Simulation summary

An atomically thin sheet of Ti2SbTe2 (R-3m, No. 166) (1 ML) was studied in HSE06+D3(BJ), where its electronic density of states near the Fermi level (within about 0.2 eV) equals 0.425 states/eV per atom.
A (11-20) slab of Sc-Ag-Zn-Ga compound Sc4Ag2ZnGa (R-3m, No. 166) (t_film = 4.7 Å) was studied in PBEsol, where its electronic density of states near the Fermi level (within about 0.2 eV) equals 1.324 states/eV per atom.
Mn4GaC2As(11-20) surface (P-6m2, No. 187) (t_film = 7.3 Å) was studied in PBEsol, where its electronic density of states near the Fermi level (within about 0.2 eV) equals 0.672 states/eV per atom, its spin polarisation in the vicinity of the Fermi level equals -31.77 % and its maximum atom-resolved spin moment equals 2.098 Bohr magnetons.
Within BLYP, the Ta-Pd compound TaPd8 (I4/mmm, No. 139) is found to have an electronic density of states near the Fermi level (within about 0.2 eV) of 0.717 states/eV per atom.
A (1 1 0) slab of Mg-Ag-Cu-In compound MgAgCuIn (F-43m, No. 216) (t_film = 9.2 Å) was studied in r²SCAN (remark: doubtful), where its electronic density of states near the Fermi level (within about 0.2 eV) equals 0.268 states/eV per atom.
Within HSE06, yttrium manganese iron silicide (YMnFeSi2) (I-4m2, No. 119) is found to have an electronic density of states near the Fermi level (within about 0.2 eV) of 0.394 states/eV per atom, a spin polarisation in the vicinity of the Fermi level of 3.86 % and a maximum atom-resolved spin moment of 3.305 Bohr magnetons.
Within r²SCAN, TiTa (P4/mmm) is found to have an electronic density of states near the Fermi level (within about 0.2 eV) of 1.688 states/eV per atom.
The (110) surface of Ta2NbWC4 (P4mm) (11.1 Å film) was studied in v2-sregTM, where its electronic density of states near the Fermi level (within about 0.2 eV) equals 0.408 states/eV per atom.